Simulation summary

Calculations on tin lead telluride (SnPb3Te4) (Pm-3m, No. 221) with PBE yield a heat of formation of -0.37 eV atom⁻¹.

Calculations on W replacing Nb (W(Nb)) in ordered TiTa0.5Nb0.5Ru2 (R-3m, No. 166) (1 in every 4 substituted) with vdW-DF-cx yield a mean density of states in a window of roughly ±0.4 eV centred on EF of 1.148 states/eV per atom.

With PBE, we obtain for ordered MgAl1.5In0.5S4 (R-3m, No. 166) a bulk modulus of 75 GPa.

Calculations on a two-dimensional structure of CdTeMoO6 (P-42_1m, No. 113) (1 monolayer) with LDA yield an ionization potential (IP) of 8.37 eV.